Calculations on ordered In0.5Ga0.5P0.5Sb0.5 (P3m1) (+1% (0001) biaxial strain, out-of-plane dimension fixed) with PET-OMat-S (machine-learned potential) yield an energy relative to the unstrained structure of 2.103 meV atom⁻¹ and a mean biaxial stress (tension positive) of 1.181 GPa.
Calculations on Ti4CN3 (Cmmm) (+0.5% (100) biaxial strain) with SevenNet-l3i5 (machine-learned potential) yield an energy relative to the unstrained structure of 0.809 meV atom⁻¹ and a mean biaxial stress (tension positive) of 2.645 GPa.